Calculated properties

When Si₂GeC in P4̄m2 is calculated with PBE, the electronic density of states near the Fermi level (within about 0.4 eV) is 0.173 states/eV per atom.

We ran rev-vdW-DF2 on WTeSe in C2/m and found that its mean atomic volume is 24.0 Å³/atom.

We ran PBEsol on a thin (110)-oriented layer of FePt (about 8 Å thick, with nickel in place of the outermost iron) and found that its net magnetic moment μ is 1.14 μB per atom.

We ran LDA on BaMnGe(100) in P4/nmm (7.9 Å thick) (remark: doubtful: this method may have relaxed the cell to another structure than the given one) and found that its E_surf is 0.78 J/m^2.

We ran PET-OMAD-S (machine-learned potential) on ordered YSc₂Al₀.₅Ga₀.₅N₄ in Cmmm and found that its bulk elastic modulus is 190 GPa.

We ran SevenNet-0 (machine-learned potential) on Pb4Se3S in Pm-3m (remark: doubtful: the cell and its end members may not have kept one structure) and found that its mixing enthalpy with respect to Fm3̄m PbS and Fm3̄m PbSe is 8.360 meV/atom.

We ran optB88-vdW on PdSe₂ in Pa3̄ and found that its electronic density of states near the Fermi level (within about 0.4 eV) is 0.563 states/eV per atom.

When Mn-site Cr in half-Heusler MnAuSb (sublattice concentration 1/8) is calculated with PET-OMat-S (machine-learned potential) (remark: not the ground state), the energy of substitution is 0.37 eV.

We ran PBE on NiAu(101̄0) in R3̄m (5.7 Å thick) and found that its work function φ is 5.06 eV.

When Zn-site Ga (site 5 of 6) in Zn₃SeTe₂ in P3m1 (16.7% Ga doping) is calculated with LDA, the theoretical widest band gap in the vicinity of the Fermi level is 0.266 eV and the theoretical E_gap (HOMO-LUMO) is 0.000 eV.

When ordered HgSe₀.₇₅S₀.₂₅ in P4̄3m is calculated with RPBE+D3, the mixing enthalpy with respect to F4̄3m HgS and F4̄3m HgSe is 3.164 meV/atom.

When ZrTiO4 in Pmmm is calculated with PBEsol, the mean atomic volume is 11.5 Å³/atom.

When a 2D sheet of Bi₂Te₃ in R3̄m (3 layers thick) is calculated with rev-vdW-DF2, the electron affinity is 4.65 eV. Experimentally, Bi2Te3 (R-3m) has an electron affinity of 5.2 eV.

When a thin (101̄1)-oriented layer of BaCd₂Sb₂ (approximately 7 Å thick, indexed in the ordered unit cell, with Sr on the outermost Ba sites) is calculated with PBEsol, the average nearest-neighbour interatomic distance is 2.932 Å, the thickness d from the bottommost to the topmost atom is 4.368 Å and the separation between a replacement atom and the closest atom in the rest of the thin film is 3.371 Å.

When C-site B in Nb₂SC MAX phase in P6₃/mmc (sublattice concentration 1/8) is calculated with MACE-MPA-0 (machine-learned potential), the energy of substitution is -0.44 eV.

When a neutral Au vacancy in Ba2PtAuAs2 in P-6m2 (24-atom cell) is calculated with PW91 (remark: doubtful), the electronic density of states near the Fermi level (within about 0.4 eV) is 0.427 states/eV per atom.

We ran PBE on Pt-site Pd (site 3 of 4) in NbMoPt₄Si₆ in Pm (sublattice concentration 1/8) (remark: doubtful: it includes the strain energy of another functional's geometry) and found that its energy of substitution is 0.35 eV.

We ran PBEsol on Fe₃Co₂Ni(110) in P4/mmm (6.1 Å thick) (remark: doubtful) and found that its spin polarization near EF is -52.44 %.

When Cd₂PI(112̄0) in R3m (8.7 Å thick) is calculated with PBE (remark: doubtful: it includes the strain energy of another functional's geometry), the E_surf is 0.19 J/m^2.

We ran PBE on CrTiHfN₃ in Imm2 and found that its net magnetic moment μ is 0.35 μB per atom.

When Ga3Al2As4P in Cm is calculated with PET-OMAD-S (machine-learned potential), the G_Hill is 37.09 GPa, the Young's modulus (Voigt–Reuss–Hill average) is 94.05 GPa, the ω_max(Γ) of the simulation cell is 407.1 cm-1 and the mixing enthalpy with respect to Cm Ga₃Al₂P₅ and Cm Ga₃Al₂As₅ is 3.863 meV/atom.

When Ta3Nb in Fm-3m is calculated with r2SCAN (remark: doubtful: it includes the strain energy of another functional's geometry), the ΔH_mix from the Im3̄m end members Nb and Ta is 2.840 meV/atom.

When the neutral Pt self-interstitial in ordered PtS₀.₄Se₁.₆ in P3̄m1 (45-atom host supercell, chemical potentials taken from the elemental phases) is calculated with optB88-vdW (remark: doubtful: it includes the strain energy of another functional's geometry), the formation energy is 2.63 eV.

When ordered Sn₀.₅Si₀.₅O₂ in P4̄2₁m is calculated with MACE-MPA-0+D3(BJ) (machine-learned potential), the enthalpy of formation is -2.31 eV per atom.

When TaTi₅C₄Si₂ in P3m1 is calculated with r2SCAN, the electronic density of states near the Fermi level (within about 0.4 eV) is 0.291 states/eV per atom.

When Sr₂PH(112̄0) in P3m1 (8.8 Å thick) is calculated with PBE, the electron affinity is 1.90 eV.

When Cu₃ZrZn₂ in P3̄m1 is calculated with PBEsol, the theoretical density is 8.117 g cm⁻³, the average nearest-neighbour interatomic distance is 2.517 Å, the cell length a is 4.157 Å, the lattice constant c is 5.640 Å, the mean Zr–neighbor distance (8 nearest neighbors) is 2.794 Å and the mean Zn–neighbor distance (8 nearest neighbors) is 2.582 Å.

When hexagonal LiIO₃ is calculated with PBEsol, the cell length a is 5.404 Å and the lattice constant c is 5.061 Å. Experiment gives it a = 5.482, c = 5.171 Å (α, 298 K).

We ran PBE on a neutral O vacancy in AuCuO in Cmme (calculated in a cell of 24 atoms) and found that its average nearest-neighbor outward relaxation at the defect site is -0.356 Å and its maximum change in position of a host atom is 0.476 Å.

When Li₂Mg₄PtNi in R3̄m is calculated with PBE, the cell length a is 4.520 Å and the lattice constant c is 22.12 Å.

We ran PBEsol on ordered Na₀.₇₅Li₀.₂₅Ge₂N₃ in Cm and found that its mean Li–neighbor distance (4 nearest neighbors) is 2.238 Å and its mean Na–neighbor distance (4 nearest neighbors) is 2.380 Å.

We ran PBEsol on TiVGe₂Si₂ in F222 and found that its electronic density of states near the Fermi level (within about 0.2 eV) is 0.366 states/eV per atom.